Formula  Symmetry  Case  Method  Remark  Result
C_O + H near the interface of amorphous HfO2 on amorphous InGaZnO4  -  3.1 angstroms inside the InGaZnO4 (amorphous) from interface 1  TASK  one site in one model; a metastable level in HSE06; the glass itself may hold the carrier; the passivant doesn't stay bonded at the defect; includes a wider rearrangement of the stack; its depth differs with its charge; the same calculation in HSE06 missed its lab check  thermodynamic transition level ε(+4/+3) relative to the valence band maximum of amorphous InGaZnO4 1.87 eV; thermodynamic transition level ε(0/-1) relative to the valence band maximum of amorphous InGaZnO4 1.79 eV
the reaction cyclo[CH(SiH2)CHCHCHCH]* → (Cp)* + SiH2* on Si/Ti-terminated Ti5Si3(0001)  -  -  harmonic transition-state theory on r2SCAN+rVV10//rev-vdW-DF2  the same calculation in rev-vdW-DF2 missed its lab check on barriers; run without spin, with rev-vdW-DF2's change with spin added; the program warned about an electronic state  log10 of the forward rate constant in s⁻¹ at 200 °C 9.7; log10 of the forward rate constant in s⁻¹ at 300 °C 10.2; log10 of the forward rate constant in s⁻¹ at 400 °C 10.6; log10 of the reverse rate coefficient in s⁻¹ per surface site at 300 °C, for unit coverages of the reacting species 1.7
an extra Ga atom in amorphous WO3  -  charge +3, mean over cells  PBEsol on r2SCAN geometries  not checked against measurements; a learned potential made the glass; a saddle is unconfirmed; a lower path may be missing  diffusion barrier for 10 Å of travel starting at the global-minimum site 2.42 eV
magnesium-doped AlSb (F-43m) with a dopant concentration of 5.4×10²⁰ atoms/cm³ (3.12% of the aluminum replaced)  -  periodically repeated neutral impurity, at the pure host's r2SCAN+rVV10 lattice constants, SOC not included  TASK on r2SCAN geometries  not checked against measurements  hole Fermi energy measured down from the top of the valence band 0.166 eV; depth of E_F below the CB edge 2.227 eV
gallium vacancy near the heterointerface of pseudomorphic Al0.5Ga0.5N grown on GaN(0001)  -  1.0 Å deep into the GaN at interface 1 (Ga-face (0001) GaN vs Al0.5Ga0.5N), site with 4 N neighbours, Fermi energy at the GaN VBM, α-Ga as the Ga reservoir  HISS  one site in one model; a broken-symmetry spin state; a hybrid's energy for a metal is a doubtful reference; not checked against measurements  E^f (q = +1) 6.69 eV
tetragonal HfSiO4  I4_1/amd, No. 141  Sb-for-Hf substitution (SbHf), total magnetic moment 0 μB for q = +1 and 1 μB for q = 0  hybrid DFT (HSE06)  one charge is never the lowest (negative U)  mass-weighted structural difference ΔQ = (Σ m_i ΔR_i²)^½ between charge states +1 and 0 1.78 amu^½ Å; maximum atomic displacement between charge states +1 and 0 0.11 Å
tetragonal ZrSiO4  I4_1/amd, No. 141  defect pair of the O vacancy and H at an interstitial site (V_O–H_i), charge -2, spin 1/2, about C1 symmetry, nucleus: Si with 4 O at 1.59 to 1.64 Å, 3.23 Å from the atom with the most spin  PBEsol on HSE06 geometries  -  Voronoi spin population of the atom 0.004 electrons
otherwise hydrogen-terminated Si(110) surface  -  band of the bend of SiH bonded to Ge and two Si (mixed with the bend of SiH bonded to three Si; 3 modes per cell) beside the reacting site before the step SiH2Cl2(g) → SiHCl2* + H* (at two bonded surface atoms (bare Ge and bare Ge)), simulation cell of 1.3 nm²  r2SCAN+rVV10  -  ν̃_harm of the band's lowest-wavenumber component 605 1/cm; harmonic frequency ω of the band's highest-frequency mode 652 1/cm